Computed values

LiYMo3O8 (P3m1) / HSE / largest unsigned sphere-projected magnetic moment among molybdenum sites: 1.02 μB
C4H5DyN2O7S (P2_1/c) / r2SCAN+rVV10 / effective mass of electrons: 12.00 m₀